Calculated properties

| compound | system | method | remark | mean bond distance of the stretching bonds [angstrom] | Cartesian interatomic force constant along the bond [eV/Å²] | d<sub>HB</sub>(H···N) [angstrom] |
|---|---|---|---|---|---|---|
| β-Si<sub>3</sub>N<sub>4</sub>(0001) with 6.0 NH<sub>2</sub>/nm² and 6.0 NH/nm² | band of the antisymmetric N-H stretch of weakly hydrogen-bonded NH2 bonded to Si (the lower in wavenumber of 2 such; 2 modes per cell) at the reacting site after the step N-H* + HfI4 → N-HfI3* + HI, cell area 1.5 nm² | r2SCAN+rVV10 | the product may have lower forms | 1.012 | 41.5 | 2.41 |